Computed values

* Si dangling bond back-bonded to three C atoms near the interface of SiO₂ on the polar (0001) and (000-1) faces of 4H-SiC, 0.8 Å into the 4H-SiC from interface 1, the Si face, (0001), of 4H-SiC against SiO2, total charge 0, reaction: Si-H + H2O → Si-OH + H2: r2SCAN+rVV10 + transition-state theory with a kT/h prefactor (remark: one path at one site in one model; not checked against measurements) order of magnitude, log10(k/s⁻¹), of the forward rate with zero-point vibrational energy correction at 125 °C -8.8, order of magnitude, log10(k/s⁻¹), of the forward rate with zero-point vibrational energy correction at 400 °C 0.3, log10 of the ZPE-corrected reverse rate constant in s⁻¹ at 125 °C -12.7, log10 of the ZPE-corrected reverse rate constant in s⁻¹ at 400 °C -2.0
* germanium dangling bond with two Ge neighbors and one O neighbor, near the interface between Ge(001) and GeO₂, 0.9 Å into the Ge from interface 1, total charge +1, reaction: Ge-H + H on an anion → bare Ge + H2: HISS + transition-state theory with a kT/h prefactor (remark: one path at one site in one model; the reactants have a lower arrangement; not checked against measurements) order of magnitude, log10(k/s⁻¹), of the forward rate with zero-point vibrational energy correction at 125 °C 1.6, order of magnitude, log10(k/s⁻¹), of the forward rate with zero-point vibrational energy correction at 400 °C 6.5
* regular Hf-O bond near the interface of orthorhombic Hf0.5Zr0.5O2(100) on amorphous SiO2, 0.2 Å into the orthorhombic Hf0.5Zr0.5O2 from interface 1, total charge 0, reaction: Hf-O + H2 → Hf-H + H-O: HISS + transition-state theory with a kT/h prefactor (remark: one path at one site in one model; not checked against measurements) order of magnitude, log10(k/s⁻¹), of the forward rate with zero-point vibrational energy correction at 125 °C -18.3, order of magnitude, log10(k/s⁻¹), of the forward rate with zero-point vibrational energy correction at 400 °C -5.3, log10 of the ZPE-corrected reverse rate constant in s⁻¹ at 125 °C -10.4, log10 of the ZPE-corrected reverse rate constant in s⁻¹ at 400 °C -0.6
* Si DB with three O nearest neighbours near the Si(001)/SiO₂ interface (model #2), 2.6 Å into the amorphous SiO2 from interface 1, total charge +1, reaction: Si-H + H on an anion → bare Si + H2: r2SCAN + transition-state theory with a kT/h prefactor (remark: one path at one site in one model; the reactants have a lower arrangement; the same calculation in HSE06 missed its lab check) order of magnitude, log10(k/s⁻¹), of the forward rate with zero-point vibrational energy correction at 125 °C 2.9, order of magnitude, log10(k/s⁻¹), of the forward rate with zero-point vibrational energy correction at 400 °C 7.2